harmonic transition-state theory on r²SCAN+rVV10//rev-vdW-DF2 run on MoO2I2* → MoOI2* + O* on Mo(321) precovered with 10.8 O/nm², 1.11 nm² surface supercell (remark: the same calculation in rev-vdW-DF2 missed its lab check on clean surfaces' barriers; the barrier may be far too high, as the path may not begin at the reactant's lowest pose; the saddle has no imaginary mode on a rigid slab; the layer rearranges into a higher form than its reference, and a lower one may exist; may be too fast, as any rise to the separated fragments isn't counted) finished: log10 γ (reaction probability per gas-phase collision with the surface, no blocking by the layer, 300 °C) = 0.0
harmonic transition-state theory on optB88-vdW//rev-vdW-DF2 run on H2O(a) → OH(a) + H(a) on Ru(0001) precovered with 1.3 2,4-dimethylpentadienyl/nm², 1.59 nm² cell, dmpd: 2,4-dimethylpentadienyl (remark: the same calculation in rev-vdW-DF2 missed its lab check on clean surfaces' barriers; any barrier to entering the layer is left out) finished: log10 γ (reaction probability per gas-phase collision with the surface, no blocking by the layer, 300 °C) = -3.1